{"formula": "InGaAlN3", "sg": "P21", "xc": "HSE06@PBE", "calculated smallest direct gap [eV]": 2.863}
{"formula": "InAlPAs", "sg": "Cc", "case": "(010) surface, 12.2 Å film", "xc": "PBEsol", "ionization energy [eV]": 5.3}
{"formula": "MnNiTe₂", "sg": "R3̄m", "xc": "SevenNet-l3i5 (machine-learned potential)", "elastic constant C44 [GPa]": 41.27, "Poisson's ratio (Hill average)": 0.366, "longitudinal speed of sound in a polycrystal [km/s]": 4.181, "transverse speed of sound in a polycrystal [km/s]": 1.921, "elastic Debye temperature [K]": 238.3}
{"formula": "Se", "sg": "Pm3̄m", "case": "S substitutional, 1/64 substitution", "xc": "SCAN", "remark": "doubtful: it includes the strain energy of another functional's geometry", "substitution energy [eV]": 0.6}
{"formula": "WGe₂", "sg": "Immm", "case": "Ti dopant on a W site, +0.8% (100) epitaxial strain, dopant fraction 1/9", "xc": "PBE", "substitution energy [eV]": -1.4}
{"formula": "AlGaO₃", "sg": "R3c", "case": "(112̄0) slab, film thickness 9.8 Å", "xc": "PBEsol+D3(BJ)", "remark": "doubtful: it includes the strain energy of another functional's geometry", "surface energy [J/m2]": 2.4}
{"formula": "TiTaSi₄", "sg": "F222", "xc": "vdW-DF-cx", "density of states within about 0.4 eV of the Fermi level [states/eV per atom]": 0.280}
{"formula": "quartz (SiO₂)", "sg": "P3₁21", "case": "(0001) slab, film thickness 9.1 Å", "xc": "PBEsol", "mean distance to the nearest neighbour [Å]": 1.603, "distance between the film's outermost nuclei [Å]": 8.180, "shortest distance between two atoms [Å]": 1.529}
{"formula": "InScAlN₃", "sg": "P3m1", "case": "neutral Al on the In site, relative to the pure elements, supercell of 24 atoms", "xc": "WC", "remark": "doubtful: it includes the strain energy of another functional's geometry", "defect formation energy [eV]": -2.6}
{"formula": "ordered Sn₀.₂₅Si₀.₂₅Ge₀.₅", "sg": "R3m", "xc": "PBEsol", "density of states within about 0.4 eV of the Fermi level [states/eV per atom]": 0.071}
{"formula": "Al₃Co", "case": "(111)-cut slab, ~11 Å thick, outermost Al replaced by Ag", "xc": "LDA", "work function [eV]": 5.1}
{"formula": "SnSi5Ge10", "sg": "Imm2", "xc": "PBE", "volume [Å³/atom]": 23}
{"formula": "InGaAlP₃", "sg": "Cm", "case": "with +1.6% equibiaxial strain parallel to (100) in the ordered crystal's frame", "xc": "r2SCAN", "calculated widest gap near the Fermi level [eV]": 1.811, "calculated gap between filled and empty levels [eV]": 1.811}
{"formula": "wurtzite CuCl", "case": "(101̄0) slab, film thickness 6.6 Å", "xc": "PBE", "electron affinity [eV]": 4.0}
{"formula": "Pb₃SnSeTe₃", "sg": "P4/mmm", "case": "P dopant on a Se site, 1/4 substitution", "xc": "PBE", "substitution energy [eV]": 1.7}
{"formula": "TiAl₂", "case": "(001)-cut slab, ~12 Å thick, outermost Al replaced by Si", "xc": "PBEsol", "mean distance to the nearest neighbour [Å]": 2.719, "height between the outermost atoms [Å]": 10.01, "distance from a replaced site to the nearest atom of the rest of the film [Å]": 2.785}
{"formula": "Re2B", "sg": "I4/mcm", "case": "Fe substituting for Re, 1 in 16", "xc": "PBEsol", "remark": "doubtful: it includes the strain energy of another functional's geometry", "substitution energy [eV]": 0.0}
{"formula": "ordered Ga₀.₂Al₀.₈N", "sg": "R3m", "case": "neutral Al on the Ga site, 40-atom host supercell", "xc": "B3LYP", "calculated widest gap near the Fermi level [eV]": 4.960, "calculated gap between filled and empty levels [eV]": 4.960}
{"formula": "MnNiCl₂Br₂", "sg": "C2/m", "case": "isolated sheet, 2-layer slab", "xc": "r2SCAN+rVV10", "net moment [μB/atom]": 1.2}
{"formula": "TiMo", "sg": "Cmmm", "case": "(010) surface, 11.5 Å film", "xc": "PBE", "calculated band gap [eV]": 0.0}
{"formula": "Sc₂YInO₆", "sg": "R3", "xc": "SevenNet-l3i5 (machine-learned potential)", "volume [Å³/atom]": 13}
{"formula": "β-AgMgSb", "sg": "P4/nmm", "case": "Si substituting for Sb, 1 in 8", "xc": "revPBE", "remark": "doubtful: it includes the strain energy of another functional's geometry", "substitution energy [eV]": 1.0}
{"formula": "ZnCdTi₂O₆", "sg": "R3", "xc": "HSE06+D3(BJ)-ATM", "calculated band gap [eV]": 4.8}
{"formula": "AlAs", "case": "(110)-cut slab, ~14 Å thick, outermost As replaced by P", "xc": "revPBE+D3", "electron affinity [eV]": 4.4}